First-principles data

| compound | space group | theory | result |
|---|---|---|---|
| Rb3Na(TeO3)2 | No. 164 | r2SCAN | DOS effective mass md* of the conduction band 1.7 m_0; 300 K effective density of conduction-band states NC 5.7e+19 cm⁻³; energy of the next conduction band above the lowest one 0.91 eV; hole mass 17 m_0; hole density-of-states effective mass 18 m_0; NV (300 K) 1.9e+21 cm⁻³ |
| CaLaAgGe | No. 216 | r2SCAN | 4s orbital population per Ge atom (occupied states) 1.5; occupied Ge 4s band centre relative to EF -8.31 eV; 4p orbital population per Ge atom (occupied states) 3.4; occupied Ge 4p band centre relative to EF -1.97 eV |